First-principles data

1. AuGaHf4N2 (space group P-6m2), Ge at the Ga position, site fraction 1/4: SevenNet-0 (machine-learned potential) substitutional energy -0.3 eV
2. stannite CuInS4Zn2, Ga at the Zn position, site fraction 1/8: DFT-HSE06 (remark: doubtful: it includes the strain energy of another functional's geometry) substitutional energy 1.8 eV
3. ScZn2 (space group P-62m), W at the Sc position, site fraction 1/9: DFT-PBEsol substitutional energy 2.4 eV
4. Se4Ti3 (space group P63/m), Ge at the Ti position, site fraction 1/12: rev-vdW-DF2 (remark: doubtful: it includes the strain energy of another functional's geometry) substitutional energy 3.2 eV
5. Ag5In (space group R3m), Zn at the In position, site fraction 1/4: r2SCAN+rVV10+SOC (remark: doubtful: it includes the strain energy of another functional's geometry) substitutional energy -0.2 eV
6. AlMg3Zn8 (space group R3m), Ge at the Al position, site fraction 1/4: SevenNet-l3i5 (machine-learned potential) substitutional energy 0.3 eV
7. ordered TaW0.5Mo0.5S4 (space group P3m1), vanadium at the Ta position (site 1 of 2), site fraction 1/6: DFT-HSE06 (remark: doubtful: it includes the strain energy of another functional's geometry) substitutional energy -0.3 eV
8. AgMg5Rh (space group P4/mmm), Ru at the Rh position, site fraction 1/4: DFT-HSE06 substitutional energy 1.6 eV
9. Ag2MnS4Sn (space group I-4), Bi at the Sn position, site fraction 1/4: DFT-HSE06 (remark: doubtful: it includes the strain energy of another functional's geometry) substitutional energy 1.7 eV
10. Gd3MgO (space group R-3m), Li at the Mg position, site fraction 1/6: MACE-MPA-0 (machine-learned potential) substitutional energy 0.7 eV
11. Hf4RhZn (space group P4/mmm), Nb at the Hf position (13-fold site), site fraction 1/16: DFT-r2SCAN substitutional energy 0.6 eV
12. ordered In0.25Ga0.25Al0.5N (space group Amm2), As at the N position (next to 2 Al and 2 Ga), site fraction 1/32: TM (remark: doubtful: it includes the strain energy of another functional's geometry) substitutional energy 2.0 eV
13. CaCu2Sb2O4Se2 (space group C2/m), Ge substituting for Sb, 1 in 8: optB88-vdW (remark: doubtful: it includes the strain energy of another functional's geometry) substitutional energy -0.1 eV
14. AgGaTe2 (silver gallium ditelluride) (space group I-42d), Li at the Ga position, site fraction 1/8: DFT-PBEsol substitutional energy 0.2 eV
15. Al3CuGe2Mg3 (space group P31m), Bi at the Ge position, site fraction 1/6: DFT-r2SCAN substitutional energy 1.0 eV
16. NiPtRhW (space group I-4m2), Zn at the Pt position, site fraction 1/8: DFT-HSE06 (remark: doubtful: it includes the strain energy of another functional's geometry) substitutional energy 1.1 eV
17. LaSe8Zr4 (space group R-3m), Te at the Se position (3-fold site), site fraction 1/16: SevenNet-0 (machine-learned potential) substitutional energy 0.6 eV
18. NiSbSn (space group R-3m), Bi at the Sb position, site fraction 1/8: PET-OMAD-S (machine-learned potential) substitutional energy 0.2 eV
19. ordered Sc0.4Ga0.2Al0.4N (space group R3m), Ge at the Al position (site 2 of 2), site fraction 1/8: vdW-DF3-opt2 substitutional energy 4.1 eV
20. Ga5Al2PAs6 (space group I-4m2), Sb substituting for As (site 2 of 3), 1 in 12: MACE-MPA-0 (machine-learned potential) substitutional energy 0.6 eV
21. TiMo3C2N2 (space group P3m1), Si substituting for C (next to 3 Mo and 3 Ti), 1 in 8: DFT-HSE06 (remark: doubtful: it includes the strain energy of another functional's geometry) substitutional energy 2.6 eV
22. M-YTaO4 (space group C2/c), Sn substituting for Ta, 1 in 4: r2SCAN+D3(BJ) (remark: doubtful: it includes the strain energy of another functional's geometry) substitutional energy 7.2 eV
23. Ag2HPS4 (space group P1), Si at the P position, site fraction 1/4: AM05 (remark: doubtful: it includes the strain energy of another functional's geometry) substitutional energy -0.5 eV
24. BaMgTe2O7 (space group Ama2), Na substituting for Ba, 1 in 4: PET-OMat-S (machine-learned potential) substitutional energy 4.7 eV